- F on S's site beside a vacancy of S in the same plane in free-standing monolayer 2H-MoS2: HSE06 hybrid DFT (remark: not checked against measurements) formation energy when neutral (from F2 gas and α-S) 2.25 eV
- an adlayer of CH2CHCH2 on Si-terminated NiSi2(111), 1.15 nm² cell: RPBE//rev-vdW-DF2 (remark: not checked against measurements; the surface itself rearranges) mean formation energy per adsorbate (2.6 per nm², against CH4(g) and H2(g)) 3.38 eV, mean formation energy per adsorbate (3.5 per nm², against CH4(g) and H2(g)) 3.46 eV, mean formation energy per adsorbate (4.3 per nm², against CH4(g) and H2(g)) 3.55 eV, mean formation energy per adsorbate (5.2 per nm², against CH4(g) and H2(g)) 3.64 eV
- surface reaction Al(CH3CH(CH2)CH3)3F(ads) + RuF4(ads) → Al(CH3CH(CH2)CH3)2F(ads) + Ru(CH3CH(CH2)CH3)F4(ads) on RuAl(100) with Al termination: r²SCAN+rVV10//rev-vdW-DF2 (remark: the same calculation in rev-vdW-DF2 missed its lab check; the barrier may be too low, as DFT didn't follow the whole path) activation barrier from the separately adsorbed reactants 1.04 eV
- diamond cubic elemental silicon (space group Fd-3m), Se_Si-H_i, charge 0, C3v symmetry, local vibrational mode: the highest of 2, mainly a stretch of Si-H: r2SCAN meta-GGA share of the mode's kinetic energy (on the defect's H) 0.97, share of the mode's kinetic energy (on a Si 1.52 Å from the defect's H) 0.03, angle of the motion from a ⟨111⟩ direction (for the defect's H) 0 degrees